DFT results

According to harmonic transition-state theory on rev-vdW-DF2, dissociation of adsorbed cyclo[C(CHCH)CHCHCHCH] into cyclo[C(CHCH)CCHCHCH]* and H* on Rh(211) (remark: this method missed its lab check on barriers) has a log10 of the forward rate constant in s⁻¹ (200 °C) of 9.0, a log10 of the forward rate constant in s⁻¹ (300 °C) of 9.8, a log10 of the forward rate constant in s⁻¹ (400 °C) of 10.3 and a log10 of the backward rate constant in s⁻¹ (300 °C, per site at unit coverages) of 7.2.